crystal; case; method; remark; Gibbs adsorption energy within the harmonic approximation at 200 °C and 10 Pa [eV]; Gibbs adsorption energy within the harmonic approximation at 300 °C and 10 Pa [eV]; Gibbs adsorption energy within the harmonic approximation at 400 °C and 10 Pa [eV]
BH3(ads) on Rh(211); -; RPBE//rev-vdW-DF2; the same calculation in rev-vdW-DF2 missed its lab check on binding energies; -1.00; -0.75; -0.51
CH3NHCHCH2 on Co/Si-terminated CoSi(100); -; optB88-vdW//rev-vdW-DF2; the same calculation in rev-vdW-DF2 missed its lab check on binding energies; -0.32; -0.03; 0.25
SiCl3CH3(ads) on TiSi(210) (Si-term., b < c < a); -; r2SCAN+rVV10//rev-vdW-DF2; the same calculation in rev-vdW-DF2 missed its lab check on binding energies; 0.58; 0.83; 1.06
HBr adsorbed on Si/Ti-terminated C54-TiSi2(131) (axes a < b < c); -; r2SCAN+rVV10//rev-vdW-DF2; "the same calculation in rev-vdW-DF2 missed its lab check on binding energies; some starts fell apart, so it may be short-lived"; 0.81; 1.02; 1.22
SiH3OH(ads) on Mo(110); -; rev-vdW-DF2; "this method missed its lab check on binding energies; some starts fell apart, so it may be short-lived"; -1.36; -1.10; -0.84
Al(CH3CH(CH2)CH3)2(hfac) adsorbed on Al-terminated θ-CuAl2(001); hfac: hexafluoroacetylacetonate; optB88-vdW//rev-vdW-DF2; the same calculation in rev-vdW-DF2 missed its lab check on binding energies; -1.39; -1.05; -0.72
Ni(CO)4 on Ni-terminated δ-Ni2Si(100), axes b < a < c; -; RPBE//rev-vdW-DF2; "the same calculation in rev-vdW-DF2 missed its lab check on binding energies; some starts fell apart, so it may be short-lived"; 0.31; 0.57; 0.82
SiH3N(C(CH3)(NCH3))(CH3)* on Cu(111); -; optB88-vdW//rev-vdW-DF2; "the same calculation in rev-vdW-DF2 missed its lab check on binding energies; some starts fell apart, so it may be short-lived"; 0.64; 0.95; 1.26
Cl adatom on Al-terminated Al3Ti(110); -; optB88-vdW//rev-vdW-DF2; the same calculation in rev-vdW-DF2 missed its lab check on binding energies; -2.73; -2.53; -2.33
Mo(N(CH3)2)4 adsorbed on Si-terminated hexagonal MoSi2(10-11); -; optB88-vdW//rev-vdW-DF2; the same calculation in rev-vdW-DF2 missed its lab check on binding energies; -0.49; -0.11; 0.28
CoO(ads) on Co(0001); -; optB88-vdW//rev-vdW-DF2; the same calculation in rev-vdW-DF2 missed its lab check on binding energies; -3.20; -2.94; -2.68
CH3CH(CH3)NCHCHNC(CH2)CH3 on Al/Co-terminated CoAl(110); -; RPBE//rev-vdW-DF2; the same calculation in rev-vdW-DF2 missed its lab check on binding energies; 0.24; 0.59; 0.94
AlH(N(CH3)2)2 adsorbed on Al-terminated γ-TiAl(110); -; rev-vdW-DF2; this method missed its lab check on binding energies; -1.29; -0.97; -0.66
cyclo-CH(CH2CH3)CH2CH2CH2CH2 adsorption structure on NiAl(110) with Al/Ni surface termination; -; r2SCAN+rVV10//rev-vdW-DF2; the same calculation in rev-vdW-DF2 missed its lab check on binding energies; 0.64; 0.89; 1.14
WO2I2(ads) on W(110); -; r2SCAN+rVV10//rev-vdW-DF2; "the same calculation in rev-vdW-DF2 missed its lab check on binding energies; some starts fell apart, so it may be short-lived"; -4.56; -4.26; -3.97
CH3NC(CH3)NCH2 adsorbed on Ru(10-15); -; rev-vdW-DF2; this method missed its lab check on binding energies; -2.29; -1.99; -1.70
AlH2Cp adsorbed on Al/Ir-terminated IrAl(110); -; optB88-vdW//rev-vdW-DF2; "the same calculation in rev-vdW-DF2 missed its lab check on binding energies; a bond is so stretched that an adsorbate may be little more than its pieces"; -2.18; -1.87; -1.56
cyclo[C(CH2CH3)(SiH3)CHCHCHCH]/NiSi2(111) adsorption system (Si-terminated surface); -; r2SCAN+rVV10//rev-vdW-DF2; the same calculation in rev-vdW-DF2 missed its lab check on binding energies; 0.46; 0.75; 1.05
CH3CH2CH2CH3 adsorbate on Ru/Si-terminated RuSi(110) in the CsCl structure; -; r2SCAN+rVV10//rev-vdW-DF2; the same calculation in rev-vdW-DF2 missed its lab check on binding energies; 0.58; 0.82; 1.05
atomic I adsorbed on Ir(111); -; optB88-vdW//rev-vdW-DF2; the same calculation in rev-vdW-DF2 missed its lab check on binding energies; -2.00; -1.79; -1.58
IrF6 adsorbed on Si-terminated IrSi(011) (axes b < a < c); -; r2SCAN+rVV10//rev-vdW-DF2; the same calculation in rev-vdW-DF2 missed its lab check on binding energies; -3.66; -3.42; -3.18
cyclo-CH(SiCl3)CHCHCHCH adsorption structure on NiSi(111) with Ni/Si surface termination; -; optB88-vdW//rev-vdW-DF2; the same calculation in rev-vdW-DF2 missed its lab check on binding energies; -0.36; -0.04; 0.27
C2H4(ads) on Ni(111); -; rev-vdW-DF2; this method missed its lab check on binding energies; 0.08; 0.32; 0.57
ScCl3 adsorbed on Al/Sc-terminated Al3Sc(111); -; optB88-vdW//rev-vdW-DF2; the same calculation in rev-vdW-DF2 missed its lab check on binding energies; -1.69; -1.42; -1.16
HCN on the Si-terminated (110) surface of Mo3Si; -; r2SCAN+rVV10//rev-vdW-DF2; the same calculation in rev-vdW-DF2 missed its lab check on binding energies; -0.31; -0.04; 0.22
Si3H8 adsorbed on the Si-terminated (112) surface of tetragonal WSi2; -; r2SCAN+rVV10//rev-vdW-DF2; the same calculation in rev-vdW-DF2 missed its lab check on binding energies; 0.70; 0.94; 1.18
Al(CH3)I2 on the Al-terminated (110) surface of Al3Ta; -; rev-vdW-DF2; this method missed its lab check on binding energies; -0.80; -0.52; -0.25
SiCl3I adsorbed on Si-terminated PtSi(011) (axes b < a < c); -; optB88-vdW//rev-vdW-DF2; the same calculation in rev-vdW-DF2 missed its lab check on binding energies; 0.68; 0.93; 1.18
RuO4 on the Al-terminated (100) surface of RuAl; -; RPBE//rev-vdW-DF2; "the same calculation in rev-vdW-DF2 missed its lab check on binding energies; the surface itself rearranges"; -4.83; -4.55; -4.26
MoCl3 on the Si-terminated (110) surface of Mo5Si3; -; rev-vdW-DF2; this method missed its lab check on binding energies; -3.44; -3.15; -2.86
HN(CH3)2 adsorbed on N-terminated ε-TaN(10-11); -; r2SCAN+rVV10//rev-vdW-DF2; the same calculation in rev-vdW-DF2 missed its lab check on binding energies; -0.79; -0.54; -0.29
AlCl adsorbed on Al/Rh-terminated RhAl(110); -; r2SCAN+rVV10//rev-vdW-DF2; the same calculation in rev-vdW-DF2 missed its lab check on binding energies; -2.38; -2.14; -1.91